Calculated properties

crystal	case	method	e²qQ/h for ⁶⁹Ga [MHz]	net spin within the atom's Voronoi cell [electrons]
wurtzite GaN	substitutional As on the N site complexed with substitutional As on the N site (AsN–AsN), charge +1, spin 1/2, about Cs symmetry, nucleus: Ga with 4 N at 1.95 to 1.96 Å, 3.31 Å from the atom with the most spin, mean of 2 alike	PBEsol on HSE06 geometries	5.09	0.001